Calculated properties

Pt$_{3}$Si (I4/mcm) by r²SCAN => mass per unit volume 17.3 g/cm^3 [experiment: Pt3Si (phase not stated): density = 17.549 g/cm³ (X-ray)]
Sc(SeO3)(OH) (P-1) by r²SCAN => H–O nearest-neighbor distance 0.97 angstrom, Se–O nearest-neighbor distance 1.67 angstrom, Sc–O nearest-neighbor distance 2.05 angstrom